First-principles data

| crystal | case | method | remark | result |
|---|---|---|---|---|
| Hf0.5Zr0.5O2 in the tetragonal P42/nmc structure with Mg replacing 6.25% of the cations, charge-balanced by vacancies on 3.12% of the O sites | in-plane lattice fixed to the polar phase's (001) plane at 0% biaxial strain, most stable orientation of this phase, one Hf15Zr15Mg2O62 special quasirandom structure | r²SCAN+rVV10 | the tetragonal cell is distorted, and is tetragonal only on average | average effective coordination number of Mg 4.9; mean bond length around Mg 2.048 Å; average effective coordination number of Hf 6.4; mean bond length around Hf 2.124 Å; average effective coordination number of Zr 6.8; mean bond length around Zr 2.158 Å |
| ZrO2:Mg (6.25 cat%) in the monoclinic P21/c phase with compensating V_O on 3.12% of sites | in-plane lattice fixed to the polar phase's (001) plane at -2% biaxial strain, most stable orientation of this phase, one Zr30Mg2O62 special quasirandom structure | r²SCAN+rVV10 | - | average effective coordination number of Mg 5.8; mean bond length around Mg 2.093 Å; average effective coordination number of Zr 6.5; mean bond length around Zr 2.116 Å; average effective coordination number of O 3.4; mean bond length around O 2.116 Å |
| antipolar orthorhombic Pbca HfO2 with a magnesium cation fraction of 3.12% and a compensating oxygen-vacancy concentration of 1.56% of O sites | in-plane lattice fixed to the polar phase's (111) plane at -2% biaxial strain, most stable orientation of this phase, one Hf31MgO63 special quasirandom structure | r²SCAN+rVV10 | - | average effective coordination number of Mg 5.8; mean bond length around Mg 2.104 Å; average effective coordination number of Hf 6.8; mean bond length around Hf 2.118 Å; average effective coordination number of O 3.4; mean bond length around O 2.116 Å |
| antipolar orthorhombic Pbca ZrO2 with a magnesium cation fraction of 3.12% and a compensating oxygen-vacancy concentration of 1.56% of O sites | in-plane lattice fixed to the polar phase's (001) plane at +1% biaxial strain, most stable orientation of this phase, one Zr31MgO63 special quasirandom structure | r²SCAN+rVV10 | - | average effective coordination number of Mg 5.8; mean bond length around Mg 2.140 Å; average effective coordination number of Zr 6.7; mean bond length around Zr 2.151 Å; average effective coordination number of O 3.4; mean bond length around O 2.149 Å |
| vacancy-compensated Mg-doped Pca2₁ Hf0.5Zr0.5O2, Mg on 3.12% of cation sites and vacancies on 1.56% of O sites | (111) film, in-plane biaxial strain +3%, a single quasi-random Zr16Hf15MgO63 configuration | r²SCAN+rVV10 | - | average effective coordination number of Mg 5.2; mean bond length around Mg 2.121 Å; average effective coordination number of Hf 6.5; mean bond length around Hf 2.138 Å; average effective coordination number of Zr 6.4; mean bond length around Zr 2.151 Å |
| Sr-doped rock-salt MgO (2 Sr replacing Mg in 16 formula units) | one quasi-random cell, stress-free, space group Fmmm | r²SCAN+rVV10 | not checked against measurements | effective CN of Mg atoms 5.8; largest Mg displacement magnitude u_max from ideal positions 0.12 Å; largest O displacement magnitude u_max from ideal positions 0.27 Å |